amorphous SiO$_{2}$ with 4.1 OH/nm², reaction O-H* + HfCp(NMe2)3 → O-Hf(NMe2)3* + CpH (HfCp(NMe2)3 = (cyclopentadienyl)tris(dimethylamido)hafnium), A = 1.45 nm², P = 10 Pa by transition-state theory on rev-vdW-DF2//r2SCAN+rVV10 (remark: this method missed its lab check on sticking probabilities; a lower path may exist; one patch of a glass that a learned potential made; the slab has a lower form; with estimated vibrations) -> log10(k/s⁻¹) from the adsorbed state at 250 °C -3.8
β-Si$_{3}$N$_{4}$(0001) with 6.0 OH/nm² and 6.0 NH/nm², reaction O-[C4H12NSi]* + Hf(NMe2)4 → O-Hf(NMe2)3* + [C4H12NSi]NMe2 (Hf(NMe2)4 = tetrakis(dimethylamido)hafnium) at a full inhibitor layer of bis(dimethylamino)dimethylsilane (bound by SiMe2(NMe2)2 + H* → SiC4H12N* + C2H7N; 2.0 per nm²), less one molecule per cell,, A = 1.50 nm², P = 10 Pa by transition-state theory on rev-vdW-DF2//r2SCAN+rVV10 (remark: not checked against measurements; a structure isn't fully relaxed; an upper limit; from a constrained structure, not a true saddle; the slab has a lower form; the true top may be higher; with estimated vibrations) -> log10(k/s⁻¹) from the adsorbed state at 250 °C -7.0
bare a-Al$_{2}$O$_{3}$, reaction O-[C4H12NSi]* + MoO2Cl2 → O-MoOCl2(O[C4H12NSi])* at a full inhibitor layer of (dimethylamino)trimethylsilane (bound by SiMe3(NMe2) → SiC4H12N* + CH3*; 0.9 per nm²), A = 1.11 nm², P = 10 Pa by transition-state theory on rev-vdW-DF2//r2SCAN+rVV10 (remark: not checked against measurements; an unconfirmed saddle; one patch of a glass that a learned potential made; with estimated vibrations) -> log10(k/s⁻¹) from the adsorbed state at 400 °C -7.2
bare Ru(0001) slab, reaction Si(OH)(OtBu)3 → Si(OtBu)3* + OH* (Si(OH)(OtBu)3 = tris(tert-butoxy)(hydroxy)silane), A = 1.01 nm², P = 10 Pa by transition-state theory on optB88-vdW//r2SCAN+rVV10 (remark: r2SCAN+rVV10 missed its lab check on sticking probabilities; a lower path may exist; crowded by its periodic images; with estimated vibrations) -> log10(k/s⁻¹) from the adsorbed state at 250 °C 0.9
amorphous HfO$_{2}$ with 6.7 OH/nm², reaction O-H* + BuCCH → O-(BuCCH·H)* (BuCCH = 1-hexyne), A = 1.19 nm², P = 10 Pa by transition-state theory on rev-vdW-DF2//r2SCAN+rVV10 (remark: this method missed its lab check on sticking probabilities; a lower path may exist; one patch of a glass that a learned potential made) -> log10(k/s⁻¹) from the adsorbed state at 250 °C -4.0